First-principles data

crystal, symmetry, system, method, remark, result
NbVP, Pnma, "r2SCAN structure, axes b < a < c", r2SCAN + Boltzmann transport with a constant relaxation time, this method missed its lab check on Hall coefficients for a constant mean free path, ordinary weak-field Hall coefficient at 295 K (negative if electron-like) (field along a) -3.04 ×10⁻¹⁰ m³/C; ordinary weak-field Hall coefficient at 295 K (negative if electron-like) (field along b) -2.54 ×10⁻¹⁰ m³/C; ordinary weak-field Hall coefficient at 295 K (negative if electron-like) (field along c) -1.97 ×10⁻¹⁰ m³/C; ordinary weak-field Hall coefficient at 295 K (negative if electron-like) (averaged over directions) -2.51 ×10⁻¹⁰ m³/C
stage-1 potassium graphitide, -, "relaxed using the r2SCAN functional, a the shortest axis and c the longest", LAK + Boltzmann transport with a constant mean free path, the same calculation in r2SCAN missed its lab check; a component's sign depends on the scattering that is assumed; so anisotropic that a polycrystal's value can lie far from the mean, ordinary weak-field Hall coefficient at 295 K (negative if electron-like) (field along a) -11.8 ×10⁻¹⁰ m³/C; ordinary weak-field Hall coefficient at 295 K (negative if electron-like) (field along b) -0.956 ×10⁻¹⁰ m³/C; ordinary weak-field Hall coefficient at 295 K (negative if electron-like) (field along c) 0.073 ×10⁻¹⁰ m³/C; ordinary weak-field Hall coefficient at 295 K (negative if electron-like) (averaged over directions) -4.24 ×10⁻¹⁰ m³/C
YCu₄In, "F4̄3m, #216", DFT-r2SCAN optimised crystal structure, HSE06 + Boltzmann transport with a constant mean free path, "the same calculation in r2SCAN missed its lab check; its Fermi surface is small, so slight doping could change this greatly", ordinary weak-field Hall coefficient at 295 K (negative if electron-like) -290 ×10⁻¹⁰ m³/C
Ca2Cu6P5, I4/mmm, r2SCAN structure, HSE06 + Boltzmann transport with a constant mean free path, the same calculation in r2SCAN missed its lab check, ordinary weak-field Hall coefficient at 295 K (negative if electron-like) (field along a) 17.2 ×10⁻¹⁰ m³/C; ordinary weak-field Hall coefficient at 295 K (negative if electron-like) (field along c) 7.95 ×10⁻¹⁰ m³/C; ordinary weak-field Hall coefficient at 295 K (negative if electron-like) (averaged over directions) 14.1 ×10⁻¹⁰ m³/C
rhombohedral elemental phosphorus, -, -, PBEsol + Boltzmann transport with electron-phonon scattering, "the same calculation in r2SCAN missed its lab check on Hall coefficients for a constant mean free path; without dispersion, so weakly bound layers or chains may lie too far apart", ordinary weak-field Hall coefficient at 295 K (negative if electron-like) (field along a) 12.9 ×10⁻¹⁰ m³/C; ordinary weak-field Hall coefficient at 295 K (negative if electron-like) (field along c) -0.293 ×10⁻¹⁰ m³/C; ordinary weak-field Hall coefficient at 295 K (negative if electron-like) (averaged over directions) 8.48 ×10⁻¹⁰ m³/C; phonon-limited Hall mobility at 295 K (from the means over directions) 32 cm²/(V s)
nickel monotelluride, "R3̄m, #166", -, r2SCAN + Boltzmann transport with electron-phonon scattering, "this method missed its lab check on Hall coefficients for a constant mean free path; without dispersion, so weakly bound layers or chains may lie too far apart", ordinary weak-field Hall coefficient at 295 K (negative if electron-like) (field along a) 1.65 ×10⁻¹⁰ m³/C; ordinary weak-field Hall coefficient at 295 K (negative if electron-like) (field along c) 3.68 ×10⁻¹⁰ m³/C; ordinary weak-field Hall coefficient at 295 K (negative if electron-like) (averaged over directions) 2.33 ×10⁻¹⁰ m³/C; phonon-limited Hall mobility at 295 K (from the means over directions) 9.8 cm²/(V s)
LuAu₂, "I4/mmm, #139", -, RPBE + Boltzmann transport with electron-phonon scattering, the same calculation in r2SCAN missed its lab check on Hall coefficients for a constant mean free path, ordinary weak-field Hall coefficient at 295 K (negative if electron-like) (field along a) -2.38 ×10⁻¹⁰ m³/C; ordinary weak-field Hall coefficient at 295 K (negative if electron-like) (field along c) 2.03 ×10⁻¹⁰ m³/C; ordinary weak-field Hall coefficient at 295 K (negative if electron-like) (averaged over directions) -0.906 ×10⁻¹⁰ m³/C; phonon-limited Hall mobility at 295 K (from the means over directions) 10 cm²/(V s)
Cu3Au-type ZrPt₃, -, DFT-r2SCAN optimised crystal structure, r2SCAN + Boltzmann transport with a constant mean free path, this method missed its lab check; the mean Hall coefficient's sign depends on the scattering that is assumed, ordinary weak-field Hall coefficient at 295 K (negative if electron-like) -31.3 ×10⁻¹⁰ m³/C
hexagonal Laves phase TaCr₂, -, DFT-r2SCAN optimised crystal structure, HSE06 + Boltzmann transport with a constant mean free path, the same calculation in r2SCAN missed its lab check; the mean Hall coefficient's sign depends on the scattering that is assumed, ordinary weak-field Hall coefficient at 295 K (negative if electron-like) (field along a) 0.016 ×10⁻¹⁰ m³/C; ordinary weak-field Hall coefficient at 295 K (negative if electron-like) (field along c) -0.081 ×10⁻¹⁰ m³/C; ordinary weak-field Hall coefficient at 295 K (negative if electron-like) (averaged over directions) -0.016 ×10⁻¹⁰ m³/C
L12 TiPd₃, -, -, RPBE + Boltzmann transport with electron-phonon scattering, the same calculation in r2SCAN missed its lab check on Hall coefficients for a constant mean free path, ordinary weak-field Hall coefficient at 295 K (negative if electron-like) 16.7 ×10⁻¹⁰ m³/C; phonon-limited Hall mobility at 295 K 110 cm²/(V s)
half-Heusler MgPdSb, "F4̄3m, #216", -, RPBE + Boltzmann transport with electron-phonon scattering, the same calculation in r2SCAN missed its lab check on Hall coefficients for a constant mean free path, ordinary weak-field Hall coefficient at 295 K (negative if electron-like) 1.88 ×10⁻¹⁰ m³/C; phonon-limited Hall mobility at 295 K 15 cm²/(V s)
CsCl-type LiTl, -, DFT-r2SCAN optimised crystal structure, PBEsol + Boltzmann transport with a constant relaxation time, the same calculation in r2SCAN missed its lab check on Hall coefficients for a constant mean free path, ordinary weak-field Hall coefficient at 295 K (negative if electron-like) -0.017 ×10⁻¹⁰ m³/C